DFT (LDA) gives KNbO3 crystallized in a perovskite lattice ((001) film, -1% epitaxial strain, P4mm structure, pseudocubic cell with a ≤ b) (remark: the same calculation in r2SCAN+rVV10 missed its lab check; functionals give different space groups; the cell is polar, so this may be a frozen ferroelectric's response; r2SCAN+rVV10 missed a lab check of how strain shifts anatase's soft mode) a frequency of the soft mode polarized along a of 40 cm^-1, an ω_soft (E ∥ b) of 40 cm^-1, a soft TO mode frequency for E ∥ c of 261 cm^-1, a Δε_soft/ε_ion along a of 0.99, a ratio of the soft-mode dielectric strength to the ionic permittivity along b of 0.99 and a soft-mode share of the c-axis lattice permittivity of 0.76.
DD-r²SCAN predicts that V(Al)–V(N) in aluminium nitride (AlN) (ground-state configuration in each charge state) (remark: not checked against measurements) has an algebraically smallest eigenvalue of Pij, the elastic dipole tensor, in the 0 charge state (positive if the crystal expands) of 7.0 eV, a P2 (q = 0), elastic dipole tensor eigenvalue with P1 ≤ P2 ≤ P3 (positive for expansion) of 12.1 eV and a highest principal component of the elastic dipole tensor, P_max (charge state 0, positive for expansion of the host) of 15.0 eV.